First-principles data

compound & symmetry & functional & remark & highest optical phonon frequency at Γ [cm-1] & lab value \\
\hline
trigonal PbSi$_2$Ge$_3$ & #156 & PET-OMat-S (machine-learned potential) & without LO-TO splitting & 366 & - \\
YLuSe2F2 & R-3m & PET-MAD-S 1.6 (machine-learned potential) & without LO-TO splitting & 438 & - \\
orthorhombic TaWMoSi$_6$ & #42 & PET-MAD-S 1.6 (machine-learned potential) & without LO-TO splitting & 412 & - \\
YNbO4 & P2/c & PBEsol & without LO-TO splitting & 795 & YNbO4 (M fergusonite (monoclinic), C2/c): highest zone-centre phonon 832 cm⁻¹ (Raman-active modes only, Raman spectroscopy) \\
hexagonal VReB$_4$ & #187 & PBEsol & without LO-TO splitting & 781 & - \\
monoclinic Ta$_2$Nb$_2$Mo$_2$C$_3$ & #12 & PET-MAD-S 1.6 (machine-learned potential) & without LO-TO splitting & 653 & - \\
hexagonal CoAg & #187 & PET-OMat-S (machine-learned potential) & without LO-TO splitting & 213 & - \\
tetragonal YScInN$_3$ & #107 & PET-MAD-S 1.6+D3(BJ) (machine-learned potential) & without LO-TO splitting & 594 & - \\
Nb2AsP & Imm2 & PET-OMat-S (machine-learned potential) & without LO-TO splitting & 358 & - \\
hexagonal Na$_3$LiS$_4$ & #187 & SevenNet-l3i5 (machine-learned potential) & without LO-TO splitting & 435 & - \\
tetragonal Fe$_3$Co$_2$Al & #123 & PBEsol & without LO-TO splitting & 335 & - \\
matlockite-type SrFI & - & PBE+D3(BJ) & without LO-TO splitting & 281 & - \\